Simulation summary

| Crystal | Symmetry | Case | Method | Remark | Energy relative to the Imm2 order [meV/atom] |
|---|---|---|---|---|---|
| Mg5ZrTa3 | C2/m | C2/m ordering, 50% unlike pairs | hybrid DFT (HSE06) | doubtful: it includes the strain energy of another functional's geometry | 2.076 |